First-principles data

chalcopyrite-type LiPN2; DFT-HSE06; calculated smallest direct band-gap energy E_g,dir: 6.04 eV
wurtzite ZnTe (P6_3mc); DFT-r2SCAN; D_calc: 5.61 g/cm^3; decomposition energy ΔE_d (compound minus competing phases): 6 meV per atom; cohesive energy E_c: 2.43 eV per atom; vs lab value: ZnTe (F-43m): cohesive energy 2.28 eV per atom (heats of formation); ZnTe (zincblende, F-43m): density 5.636 g/cm³
sulvanite-type Cu3TaTe4, neutral vacant copper site; DFT-r2SCAN; total magnetic moment change ΔM upon vacancy formation: 0.00 μ_B
Sr2Nb5O9 (P4/mmm); r2SCAN, harmonic; lowest zone-centre optical mode frequency calculated with r2SCAN (negative if imaginary): 67 cm^-1; r2SCAN frequency of the highest-lying Γ phonon before the LO-TO correction: 703 cm^-1; softest cell-doubling zone-boundary phonon in r2SCAN (imaginary frequencies given as negative): -32 cm^-1; r²SCAN minimum phonon frequency (negative if imaginary, otherwise set to 0): -32 cm^-1; r²SCAN maximum phonon frequency ω_max: 745 cm^-1
zinc-blende BeTe; an optimally tuned hybrid (PBE-based, with a spin-orbit correction); calculated difference between the minimum direct gap and the fundamental gap with the optimally tuned hybrid functional: 1.80 eV
RbCO2N4 (C2/c); r2SCAN+rVV10; E_f: -0.23 eV per atom
SrCu4Si (Cmmm); DFT-r2SCAN; K_0: 97 GPa
chalcopyrite ZnGeP2 (I-42d); HSE06 with spin-orbit coupling where it matters, averaged at 300 K, over all directions; average effective mass of holes with the HSE06 hybrid functional: 0.42 m0; vs lab value: hole mass 0.5 m_e (260 to 430 K, transport)
PbHg2I6 (C2/c); G0W0 with spin-orbit coupling; calculated VBM–CBM gap: 2.73 eV
LiMnP3O9 (P-6c2); r2SCAN+U; magnetic moment per atom: 0.00 Bohr magnetons per atom
Ca20Ge9Si3O44 (P1); r2SCAN+U, scaled to measurement; photoluminescence (PL) emission energy of divalent manganese from r2SCAN with a Hubbard U correction: 2.09 eV
α-AgAlO2; DFT-r2SCAN; D_calc: 6.30 g/cm^3; decomposition energy ΔE_d (compound minus competing phases): -59 meV per atom; cohesive energy E_c: 5.21 eV per atom
Sc5Sb3(011) (Pnma); the study of adsorption in BEEF-vdW (on RPBE's structures); BEEF-vdW ensemble spread of the O* binding energy: 0.42 eV
Th4As3S (P2/c); DFT-r2SCAN; G: 48 GPa; E: 125 GPa
Gd5N (R-3m); r2SCAN+rVV10; maximum local magnetic moment: 7.72 μ_B; J_s: 0.62 T; magnitude of the spin polarization at the Fermi level: 37 %; ferromagnetic stabilization energy relative to the lowest competing magnetic order: -37 meV per magnetic atom
Sr2Al2O5 (Ima2); DFT-HSE06; magnetic moment per atom: 0.00 Bohr magnetons per atom
LiHfAl6(331) (Fm-3m); DFT-r2SCAN; specific surface energy: 1.21 J/m²
rock-salt CoO; DFT-r2SCAN; magnetic moment per atom: 0.00 Bohr magnetons per atom
Ni5Ge3 (C2/c); DFT-r2SCAN; current spin polarization P (majority minus minority): 0.00 %; smallest unscreened plasma frequency for any polarisation direction: 3.18 eV; intraband plasma frequency maximised over crystal directions: 3.62 eV; product of bulk resistivity and electron mean free path: 14.1 10⁻¹⁶ Ω m²; resistivity–mean free path product along the most favorable axis: 13.0 10⁻¹⁶ Ω m²; ρλ figure of merit along the least favorable axis: 15.3 10⁻¹⁶ Ω m²
Cd4BeTe5 (P3m1); DFT-HSE06; calculated VBM–CBM gap: 1.66 eV
Bi8In3Nb4MoO28 (P1); DFT-r2SCAN (remark: the magnetic order is undecided); magnetic moment per atom: 0.07 Bohr magnetons per atom
Ni3Ge2 (R-3m); DFT-r2SCAN; cell volume per atom: 12.9 Å³/atom
Mg2SeS (P-4m2); DFT-HSE06; calculated smallest direct band-gap energy E_g,dir: 3.86 eV; bandgap calculated with spin–orbit coupling (SOC): 3.75 eV
MgZr3Co8 (R3m); DFT-r2SCAN; D_calc: 7.77 g/cm^3; decomposition energy ΔE_d (compound minus competing phases): 17 meV per atom; cohesive energy E_c: 4.90 eV per atom; D(E_F): 1.00 per eV per atom